Simulation summary

Task: estimate the rev-vdW-DF2 result for H2O on CO/Ru(0001) at a precoverage of 9.8 CO/nm² (periodic surface cell of 1.02 square nanometres).
Answer: smallest bond length between O of the adsorbate and Ru of the surface 2.22 angstrom and oxygen–hydrogen bond length in the adsorbate 0.99 angstrom